First-principles data

We ran DFT-HSE06 on C on O's site next to Nb on Zr's site in monoclinic ZrO2 (P21/c) (charge 0, spin 1/2, on the O site with 4 Zr at a mean 2.21 Å, about C1 symmetry, nucleus: O with 3 Zr at 2.14 to 2.27 Å and 1 Nb at 2.33 Å, 2.63 Å from the atom with the most spin) (remark: this charge is never the stable one) and found that its ¹⁷O principal hyperfine coupling constant (smallest in magnitude) is -10.9 MHz, its intermediate-magnitude principal value of the ¹⁷O hyperfine tensor is -11.1 MHz, its ¹⁷O HFC principal value Aii (greatest in magnitude) is -25.1 MHz and its core contribution to the ¹⁷O Fermi contact term is 3.51 MHz.
When silicon incorporated on the hafnium sublattice complexed with tin incorporated on the hafnium sublattice in monoclinic hafnium oxide (P2_1/c) (charge +1, spin 1/2, about C1 symmetry, nucleus: O with 1 Si at 1.67 Å and 2 Hf at 2.21 to 2.76 Å, 2.14 Å from the atom with the most spin) is calculated with DFT-HSE06, the ¹⁷O principal hyperfine coupling constant (smallest in magnitude) is -8.31 MHz, the intermediate-magnitude principal value of the ¹⁷O hyperfine tensor is -9.63 MHz, the ¹⁷O HFC principal value Aii (greatest in magnitude) is -176 MHz and the core contribution to the ¹⁷O Fermi contact term is 47.4 MHz.
We ran DFT-HSE06 on magnesium incorporated on the hafnium sublattice complexed with tungsten incorporated on the hafnium sublattice in HfZrO4 (HZO) (Pc) (polar orthorhombic phase, Hf and Zr in alternate (001) planes, charge -1, spin 1/2, about C1 symmetry, nucleus: O with 1 W at 1.92 Å and 2 Zr at 2.11 to 2.19 Å, 1.92 Å from the atom with the most spin) and found that its ¹⁷O principal hyperfine coupling constant (smallest in magnitude) is 5.64 MHz, its intermediate-magnitude principal value of the ¹⁷O hyperfine tensor is -5.80 MHz, its ¹⁷O HFC principal value Aii (greatest in magnitude) is 8.68 MHz and its core contribution to the ¹⁷O Fermi contact term is 0.14 MHz.
When selenium incorporated on the oxygen sublattice in α-alumina (R-3c) (charge +1, spin 1/2, about C2 symmetry, nucleus: O with 4 Al at 1.87 to 2.01 Å, 2.68 Å from the atom with the most spin, mean of 2 alike) is calculated with DFT-HSE06 (remark: this charge is never the stable one), the ¹⁷O principal hyperfine coupling constant (smallest in magnitude) is -3.91 MHz, the intermediate-magnitude principal value of the ¹⁷O hyperfine tensor is -3.99 MHz, the ¹⁷O HFC principal value Aii (greatest in magnitude) is -26.2 MHz and the core contribution to the ¹⁷O Fermi contact term is 5.91 MHz.